{"compound": "AlOF in amorphous form", "system": "reaction Al(CH3)2* + F* → Al vacancy + AlF(CH3)2(g) at a top Al atom (originally bonded to 4 F and 2 O), after surface restructuring, in a cell of 1.39 nm²", "method": "HSE06-D3(BJ)//r2SCAN+rVV10", "remark": "not checked against measurements; a state may be metastable; one site of one small amorphous model", "desorption energy of the etch product [eV]": 4.04}
{"compound": "zinc-blende InP", "system": "point defect As_In, 1×10²⁰ cm⁻³ of defects in the +2 charge state, neglecting phonon-carrier scattering", "method": "PBEsol (partly with r2SCAN force constants) + T-matrix and Boltzmann transport", "remark": "the same calculation in r2SCAN missed its lab check on dopants that give free carriers; the defect's scattering is probably a little low", "reduction of the lattice thermal conductivity at 300 K [%]": 46, "added thermal resistivity at 300 K [m K/kW]": 17}
{"compound": "one N atom on unsupported defective graphene (single C vacancy)", "method": "r2SCAN+rVV10", "remark": "barely checked against measurements", "binding energy (at its deepest site, against the free atom, positive if bound) [eV]": 11.66, "energy relative to ½ N2 (at its deepest site) [eV]": -6.89, "energy relative to an adatom on the pristine sheet (at its deepest site) [eV]": -11.21}
{"compound": "bare monoclinic ZrO2(-111)", "system": "ordered monolayer of the thiol C8H18S (R-SH → RS* + H*, R = octyl, H* on a surface anion), 2.25 molecules per nm², 1 per cell", "method": "rev-vdW-DF2", "remark": "not checked against measurements", "reaction energy per molecule (from the uncoated surface and the gas, negative if favourable) [eV]": -2.06, "reaction energy per area (from the uncoated surface and the gas, negative if favourable) [eV/nm²]": -4.7}